First-principles data

formula, theory, density of states within about 0.4 eV of the Fermi level [states/eV per atom], largest spin moment on one atom [μB], observed
CsCl-type MnZn, LDA, 0.695, 3.375, "Mn0.50Zn0.50 (alloy, β1, CsCl type, Pm-3m): ordered moment 3.4 μB (for Mn, canted, total Mn moment, neutron diffraction)"